formula	case	functional	remark	segregation energy from a substitutional site in bulk Ir (negative if bound) [eV]
W solute atom at the Σ3 (112) symmetric tilt grain boundary about [1-10] in fcc Ir	on the most open Ir site of the GB, 1 solute/0.72 nm²	DFT-r2SCAN	this method missed its lab check	0.39